DFT results

Sr4CoRe2O12 (space group R-3m) | r²SCAN+U | electron density-of-states effective mass 2.7 m_e | electron effective density of states (Nc) at 300 K 1.1e+20 per cm³ | ΔE to next CB (same spin) 0.02 eV | hole effective mass 6.3 m_e | density of states effective mass of holes 7.5 m_e | N_v at 300 K 5.1e+20 per cm³
ordered NbSe0.5S1.5 (space group R-3m) | r²SCAN+rVV10 | bulk modulus 45 GPa
BaTbIO6 (space group P312) | r2SCAN | electron density-of-states effective mass 0.60 m_e | electron effective density of states (Nc) at 300 K 1.2e+19 per cm³ | energy distance from the lowest conduction band to the next 3.59 eV | hole effective mass 4.1 m_e | density of states effective mass of holes 3.2 m_e | N_v at 300 K 1.4e+20 per cm³
Cs3NaNp2S6 (space group C2/m) | r²SCAN+rVV10 shifted to the HSE06 gap | long-wavelength limit of the optical refractive index n_∞ 2.15 | ion-clamped dielectric constant 4.64 | refractive index at 589 nm 2.28 | static electronic birefringence 0.107 | Δn(589 nm) 0.192 | direct optical absorption onset E_onset at 1 μm⁻¹ 2.57 eV